First-principles data

r2SCAN, of the electrons alone gives SrAg2Br4 (I422) a birefringence of 0.091 and a n of 2.003.

PBEsol, at 300 K with vibrations gives YThCTe (R3m) a finite-temperature volume V at 300 K (DFT-PBEsol, vibrations included) of 23.05 Å³ per atom.